According to DFT (PBEsol), Pca2₁ Hf$_{0.5}$Zr$_{0.5}$O$_{2}$ with 6.25% Ce on the cation sites (ε = +1% (biaxial), (111) film, Hf$_{15}$Zr$_{15}$Ce$_{2}$O$_{64}$ SQS supercell, uniform P reversal along the tetragonal-mediated path) (remark: not checked against measurements) has a switching barrier of 42.8 meV per formula unit, an energy of the reversed state relative to the start, with the dopants left in place of -0.5 meV per formula unit and a spontaneous polarization (half the charge switched along c) of 49.4 μC/cm².
According to rev-vdW-DF2, AlH(CH3) adsorbed on Al-terminated RuAl(100) precovered with 16.7 O per nm² (1.07 nm² cell) (remark: this method missed its lab check on clean surfaces; the surface itself rearranges; the layer rearranges into a lower form than its reference; an adsorbed state may be short-lived; it binds differently on the clean surface) has a change in adsorption energy from the clean surface (positive if weaker) of -2.79 eV.
At the r2SCAN-D4//ωB97X-D3(BJ) level, the gas-phase dissociative electron attachment e⁻ + Sn(acac) → Sn⁻ + acac (acac: acetylacetonato) (remark: not checked against measurements) shows a thermochemical threshold energy at 0 K of 2.26 eV.
At the rev-vdW-DF2 level, *Al(C$_{2}$H$_{5}$)$_{3}$I → *Al(C$_{2}$H$_{5}$)$_{2}$I + *C$_{2}$H$_{5}$ on the Al-terminated (110) facet of Al$_{3}$Ti (remark: the saddle is mainly another motion than the bond's breaking) shows a Al-C distance in the transition state (breaking bond) of 3.19 Å, a magnitude of the transition state's imaginary frequency (rigid slab) of 38 cm-1, a net Bader charge on the adsorbate in the transition state of -0.85 e and a zero-point correction to the forward barrier of -0.03 eV.